| crystal | space group | system | method | remark | result |
|---|---|---|---|---|---|
| wurtzite Al0.67Sc0.33N(0001) capacitor with short-circuited Al(111) electrodes | - | 8 cation planes thick, ordered alloy with zigzag chains of the rarer cation, fcc Al strained to fit the film, abrupt single-domain model, with 1/3 H added for each outermost cation at its top interface | PBEsol with a finer k-mesh on r2SCAN+rVV10 geometries | not checked against measurements; an electrode reconstructed | energy difference between polarization states (up minus down) -0.01 J m⁻² |
| amorphous InGaZnO4 cooled from the melt at 270 K/ps | - | O atom (bonded to 1 In, 1 Ga and 1 Zn; 3.04 Å from the defect) at an O vacancy (charge 0; the missing O was bonded to 2 In and 1 Ga; nearest metals In at 1.7 Å, In at 1.8 Å, Ga at 2.4 Å, Ga at 3.5 Å and In at 3.7 Å) | DFT (r2SCAN) | not checked against measurements; a learned potential made the glass; includes a lasting rearrangement of the glass; with the core hole its sign may differ | ΔEB(O 1s, initial state) with respect to the pristine-film O average -0.05 eV; ΔEB(O 1s, initial state) with respect to the same site in the defect-free cell 0.10 eV |
| electron-impact fragmentation of IrOI gas into the cation IrO⁺ and the atomic anion I⁻ | - | - | CCSD(T)//ωB97X-D3(BJ) | not checked against measurements; some of this molecule's thresholds have a large triples correction; a ground state's spin is unsure | thermodynamic energy threshold E_thr at 0 K 9.31 eV |
| gaseous LaH(OMe)2⁻ | - | doublet, anion of: hydridodimethoxolanthanum | ωB97X-D3(BJ) | - | Hirshfeld charge of the lanthanum atom 0.18 e; Hirshfeld (stockholder) charge of the terminal H directly attached to the central La -0.33 e; Hirshfeld charge on each methoxy ligand -0.43 e; Hirshfeld spin density on La 0.95; integrated spin density on the monoatomic H ligand of the central La (Hirshfeld partitioning) 0.01; net Hirshfeld spin per methoxy fragment 0.02 |
| HfCl4 on Ru(0001)-(1×1)-H with H in fcc hollow sites | - | intact molecule, surface coverage 0.99 nm^-2 | r2SCAN+rVV10 | - | total Bader charge summed over the adsorbate atoms, net of nuclear charge -0.02 e; adsorbate-induced work-function shift, Δφ -0.03 eV |
| cubic Ir (iridium) | #225 | lithium on an iridium site at a coherent twin boundary (CTB) on (111) | RPBE on r2SCAN geometries | not checked against measurements | E_seg at the site nearest the fault plane, negative for binding -0.209 eV |
| amorphous In-Zn-O with In:Zn = 1:2 | - | Zn atom (neighbours O at 1.90, 1.92 and 1.96 Å; nearest metal In at 2.86 Å; 3.41 Å from the defect) at an O vacancy holding one H (charge 0; as H on metal; the missing O was bonded to 4 Zn; nearest metals Zn at 1.7 Å, Zn at 1.8 Å, Zn at 2.3 Å, Zn at 3.2 Å and Zn at 3.4 Å) | LAK on r2SCAN geometries | not checked against measurements; a learned potential made the glass; the isotropic part lacks core polarization; this form is never the stable one in HSE06 | contact hyperfine coupling to the Zn-67 nucleus -28.0 MHz; principal value of A(⁶⁷Zn) with the smallest magnitude -25.7 MHz; ⁶⁷Zn HFC tensor principal value of intermediate magnitude -26.2 MHz; principal ⁶⁷Zn hyperfine coupling constant of largest magnitude -32.1 MHz |
| monoclinic HfO2(-111) after fluorination to a coverage of 18.3 F/nm² | - | one impact of a neutral 15 eV Ar atom, incident along the normal, aimed at a point 0.1 Å from the middle of the widest gap between the top atoms, on a line that passes 1.73 Å from F 1.0 Å above the top and 1.85 Å from F 0.3 Å above the top, slab at 0 K, depths below the host's highest atom, negative above it | r2SCAN molecular dynamics | the total energy wasn't well conserved; one trajectory, not a mean | potential energy change ΔV at 1.3 fs along the trajectory -0.03 eV; potential energy change ΔV at 8.9 fs along the trajectory -0.01 eV; potential energy change ΔV at 16.6 fs along the trajectory 0.35 eV; potential energy change ΔV at 24.5 fs along the trajectory 1.90 eV; potential energy change ΔV at 33.5 fs along the trajectory 7.67 eV; potential energy change ΔV at 37.7 fs along the trajectory 10.77 eV |